{"compound": "B2 PdMn", "space_group": "Pm3̄m", "system": "-2% biaxial strain in the (110) plane", "method": "PBEsol", "remark": "not the ground state; doubtful", "average band velocity magnitude at EF [10⁵ m/s]": 4.883, "E_strained − E_unstrained [meV/atom]": 9.273}
{"compound": "monoclinic Ni₆Ru₃W₂Mo", "space_group": "C2/m", "method": "HSE06", "density of electronic states g(E) within roughly 0.4 eV on either side of the Fermi level [states/eV per atom]": 0.503, "ΔH_mix relative to WRuNi₂ (P4/mmm) and MoRuNi₂ (P4/mmm) [meV/atom]": -1.496}
{"compound": "orthorhombic AsF₃", "space_group": "Pna2₁", "method": "HSE06+D3(BJ)", "theoretical minimum direct band gap [eV]": 6.874}
{"compound": "Ti2ZnN", "space_group": "P63/mmc", "system": "-1% biaxial strain in the (0001) plane", "method": "PBEsol", "theoretical bandgap energy [eV]": 0.0}
{"compound": "Sn2S3Te", "space_group": "P-3m1", "system": "+1% biaxial strain in the (0001) plane", "method": "HSE06+D3(BJ)", "atomic volume [Å^3/atom]": 24}
{"compound": "CaGeIn4S8", "space_group": "R3m", "method": "HSE06", "ΔHf [eV per atom]": -0.8}
{"compound": "rhombohedral InNi₃Mg₂", "space_group": "R3̄m", "method": "r²SCAN+rVV10", "ΔHf [eV per atom]": -0.1}
{"compound": "triclinic In₂Zn₂MgSe₆", "space_group": "P1", "method": "PET-OMat-S+D3(BJ) (machine-learned potential)", "transverse wave speed cT in a polycrystalline solid [km s⁻¹]": 1.931, "Debye characteristic temperature from elastic data [K]": 216.8}
{"compound": "Sc2HfAlC", "space_group": "P4/mmm", "method": "HISS+SOC", "density of electronic states g(E) within roughly 0.4 eV on either side of the Fermi level [states/eV per atom]": 0.318}
{"compound": "tetragonal ordered Ge₀.₅Si₀.₅S₂", "space_group": "I4̄", "method": "PBEsol", "CBM effective mass [m0]": 0.78}
{"compound": "tetragonal ZnPtSi", "space_group": "P4/nmm", "method": "PBEsol", "remark": "without LO-TO splitting", "ω_max(Γ) [cm-1]": 341}
{"compound": "orthorhombic InAg₂SrGe", "space_group": "Imm2", "method": "r²SCAN+SOC", "remark": "doubtful: it includes the strain energy of another functional's geometry", "ΔHf [eV per atom]": -0.4}
{"compound": "ZrHf2O6", "space_group": "Cm", "method": "LDA", "remark": "doubtful: it includes the strain energy of another functional's geometry", "ΔHf [eV per atom]": -3.7}
{"compound": "tetragonal PtCo₂Fe", "space_group": "P4/mmm", "method": "HSE06", "stiffness matrix element C44 [GPa]": 120.3, "largest on-site spin moment [μ_B]": 3.570}
{"compound": "trigonal CuAuLu₂Ge₂", "space_group": "P3m1", "system": "on the lattice of Y2AuCuGe2", "method": "r2SCAN", "remark": "doubtful", "intrinsic resistivity at 300 K [μΩ cm]": 92}
{"compound": "tetragonal TlKH₂Cl₄", "space_group": "I422", "method": "PET-MAD-S 1.6 (machine-learned potential)", "stiffness matrix element C44 [GPa]": 6.82, "polycrystalline Poisson's ratio ν (Hill average)": 0.306, "longitudinal wave velocity of the polycrystalline aggregate [km s⁻¹]": 2.935, "transverse wave speed cT in a polycrystalline solid [km s⁻¹]": 1.553, "Debye characteristic temperature from elastic data [K]": 178.7}
{"compound": "HCoO2", "space_group": "Cmc21", "method": "HSE06", "theoretical bandgap energy [eV]": 3.4}
{"compound": "SrNiCuZn", "space_group": "R3m", "method": "r2SCAN", "ΔHf [eV per atom]": -0.2}
{"compound": "orthorhombic AlRuTi", "space_group": "Cmcm", "method": "r2SCAN", "atomic volume [Å^3/atom]": 15}
{"compound": "monoclinic CuGe₂As₃", "space_group": "Cc", "method": "PET-MAD-S 1.6 (machine-learned potential)", "remark": "without LO-TO splitting", "ω_max(Γ) [cm-1]": 267}
{"compound": "orthorhombic HfPSe", "space_group": "Immm", "method": "r²SCAN+SOC", "density of electronic states g(E) within roughly 0.2 eV on either side of the Fermi level [states/eV per atom]": 0.154}
{"compound": "monoclinic ordered ZnS₀.₂₅Se₀.₂₅Te₀.₅", "space_group": "Cm", "system": "+3% uniaxial strain along [010]", "method": "PET-OMat-S (machine-learned potential)", "remark": "without LO-TO splitting", "ω_max(Γ) [cm-1]": 276}
{"compound": "monoclinic ordered Ge₀.₅Si₀.₅O₂", "space_group": "Cc", "method": "r2SCAN", "remark": "without LO-TO splitting", "ω_max(Γ) [cm-1]": 1162}
{"compound": "PdIn", "space_group": "P63/mmc", "system": "on the lattice of AuIn", "method": "WC", "lowest q = 0 optical phonon frequency ν_opt (minus sign if imaginary) [cm-1]": 98.78}